Within DFT (PBEsol), TiCoBi [F-43m] is found to have a ΔH_f of -0.4 eV atom⁻¹.
Within DFT (PBE), Zr2Ni2In [P4/mbm] is found to have a ΔH_f of -0.5 eV atom⁻¹.
Within PET-MAD-S 1.6 (machine-learned potential), Sn2SSe [R-3m] is found to have a ΔH_f of -0.4 eV atom⁻¹.
Within TPSS, ScInN2 [C2/m] (remark: doubtful: it includes the strain energy of another functional's geometry) is found to have a ΔH_f of -0.8 eV atom⁻¹.